DFT results

[r2SCAN] KAu(SO4)2 (P-1): quadrupole coupling size (Au) = 83.3 MHz, highest NQR line (Au) = 42.7 MHz